## Fe8Co7Ni [P4/mmm]
MEAM (force field) results
elastic constant C44: 152.7 GPa
Poisson's ratio (Hill average): 0.338
longitudinal speed of sound in a polycrystal: 6.176 km/s
transverse speed of sound in a polycrystal: 3.057 km/s
elastic Debye temperature: 450.6 K

## Al3 La1 Mg2 [P6/mmm]
MACE-MPA-0 (machine-learned potential) results
elastic constant C44: 36.81 GPa
Poisson's ratio (Hill average): 0.227
longitudinal speed of sound in a polycrystal: 5.581 km/s
transverse speed of sound in a polycrystal: 3.316 km/s
elastic Debye temperature: 392.8 K

## Al3 As3 Bi1 Ga1 [R3m]
r2SCAN results
elastic constant C44: 32.86 GPa
Poisson's ratio (Hill average): 0.259
longitudinal speed of sound in a polycrystal: 4.824 km/s
transverse speed of sound in a polycrystal: 2.751 km/s
elastic Debye temperature: 311.5 K

## Ba2Ag2PBi [P-6m2]
PBEsol results
elastic constant C44: 25.80 GPa